Calculated properties

| compound | symmetry | method | result |
|---|---|---|---|
| HfV4B2 | Cmmm | DFT (r2SCAN) | C44 122 GPa; C55 133 GPa; C66 123 GPa |
| Ba4Au2AsP | P2/m | r2SCAN+rVV10 | C44 25.2 GPa; C55 22.0 GPa; C66 16.5 GPa; C15 -12.8 GPa; C25 9.2 GPa; C35 -1.3 GPa |
| triclinic C₆H₅AsN₂S₂ | P-1 | r2SCAN+rVV10 | C45 -1.3 GPa; C46 0.5 GPa; C56 -2.6 GPa |
| Cr2TiSe4 | Cm | DFT (r2SCAN) | C44 38.4 GPa; C55 40.4 GPa; C66 28.5 GPa; C15 -6.4 GPa; C25 1.4 GPa; C35 1.8 GPa |